compound & space group & case & method & remark & result & measured \\
\hline
SnO2 & I4/m & - & PBEsol & - & ΔEf -1.68 eV atom⁻¹ & SnO2 (tetragonal, P42/mnm): formation enthalpy -577.6 kJ/mol (298.15 K) \\
Sc4HfZrO10 & Pm & neutral missing oxygen atom (V_O) (next to 2 Sc and 1 Zr), vs. pure elements, 32 atoms/cell & PBEsol & - & energy of formation 6.74 eV & - \\
LiHg3 & P6_3/mmc & indium atom occupying a lithium lattice site (In_Li), +1.2% biaxial strain in the (0001) plane, 1/6 doping & PBEsol & - & ΔE_sub 1.10 eV & - \\
D019 Mg3Cd(0001) slab & - & 10.2 Å thick & RPBE & - & surface energy 0.59 J m⁻² & - \\
ScInTa2O8 & P2 & - & MACE-MPA-0+D3(BJ) (machine-learned potential) & - & atomic volume 12.0 A^3/atom & - \\
VSiC2 & P3m1 & Ga substituting for Si, 1 in 9 & PBE & - & electronic DOS in a window of about ±0.4 eV centered on the Fermi energy 0.508 states/eV per atom; DOS spin polarization near EF 22.48 %; highest spin magnetic moment among all atomic sites 0.604 μB & - \\
Pt2Te3 & C2/m & neutral platinum interstitial (Pt_i), 30 atoms per supercell & SCAN & - & electronic DOS in a window of about ±0.4 eV centered on the Fermi energy 0.311 states/eV per atom & - \\
NaGeNO & Pca2_1 & - & PBE & doubtful: it includes the strain energy of another functional's geometry & ΔEf -0.99 eV atom⁻¹ & - \\
Cd2Mg5Hg3S8TeSe & Pm & - & PBEsol & - & ΔEf -0.80 eV atom⁻¹ & - \\
Cu2SnBi & P-6m2 & - & optB88-vdW & - & elastic constant C33 117.7 GPa; elastic constant C44 33.96 GPa; VRH Poisson's ratio 0.348; polycrystalline longitudinal elastic wave velocity vl 3.374 km s⁻¹; polycrystalline transverse sound velocity 1.628 km s⁻¹; ΘD (elastic) 196.7 K & - \\
HfTiSi4(110) slab & F222 & 6.3 Å thick & PBE & doubtful & workfunction 4.00 eV & - \\
Na4Ag4SeSTe2 & I4mm & - & PBEsol+D3 & - & ΔEf -0.58 eV atom⁻¹ & - \\
GeSi2N4 & Cc & neutral nitrogen-on-germanium antisite (N_Ge), vs. pure elements, 28 atoms/cell & PET-OMat-S (machine-learned potential) & - & energy of formation 6.81 eV & - \\
Cu2TlSe2 & I4/mmm & sulfur atom occupying a selenium lattice site (S_Se), doped with 25% sulfur & PBEsol & - & electronic DOS in a window of about ±0.4 eV centered on the Fermi energy 0.479 states/eV per atom & - \\
GaAlPAs(11-20) slab & P3m1 & 3.9 Å thick & LDA & doubtful: it includes the strain energy of another functional's geometry & surface energy 0.73 J m⁻² & - \\
CoAl & - & (001) film, about 12 Å thick (on the ordered crystal's own axes) & RPBE & - & magnetic moment per atom 0.23 μ_B/atom & - \\
molybdenum monoarsenide & I4_1md & phosphorus atom occupying an arsenic lattice site (P_As), 25% P doping, +0.5% biaxial strain in the (001) plane & PBEsol & - & electronic DOS in a window of about ±0.4 eV centered on the Fermi energy 0.645 states/eV per atom & - \\
Hf3Zr2N5(010) slab & Immm & 4.5 Å thick & LDA & - & electronic DOS in a window of about ±0.2 eV centered on the Fermi energy 0.456 states/eV per atom & - \\
WTiS2Te2 & P-6m2 & neutral sulfur-on-tungsten antisite (S_W), 24 atoms per supercell & PBE+D3(BJ) & - & electronic DOS in a window of about ±0.4 eV centered on the Fermi energy 0.541 states/eV per atom; DOS spin polarization near EF 15.63 %; total magnetic moment per cell 1.447 μB; highest spin magnetic moment among all atomic sites 0.305 μB & - \\
B11 TiCu(110) slab & - & 4.4 Å thick & PBE & - & surface energy 1.77 J m⁻² & - \\
SnSe2 & Fd-3m & (001) surface, 5.5 Å film & PET-OMAD-S (machine-learned potential) & - & surface energy 0.30 J m⁻² & - \\
Ga3As2Sb(100) slab & I-4m2 & 10.3 Å thick & PBE & doubtful: it includes the strain energy of another functional's geometry & surface energy 0.49 J m⁻² & - \\
MnFe2Ni3(001) slab & P2/m & 12.2 Å thick & PBEsol & - & workfunction 5.01 eV & - \\
Mn3Co3AsSbP & P-6 & - & MACE-MPA-0 (machine-learned potential) & - & isotropic shear modulus μ (Hill approximation) 54.97 GPa; Hill Young's modulus EH 144.9 GPa; highest zone-center phonon frequency of the computed cell 361.5 cm⁻¹; mixing energy relative to Mn3Co3AsP2 and Mn3Co3AsSb2 in the P-62m structure 1.916 meV per atom & - \\